AlB5As6 (P-6m2) / PBE+D3(BJ) / hole mass (harmonic mean over directions) 0.427 m_e
trigonal Ba2 F1 N1 (P-3m1), +3% biaxial strain in the (0001) plane / PW91 / hole mass (harmonic mean over directions) 2.835 m_e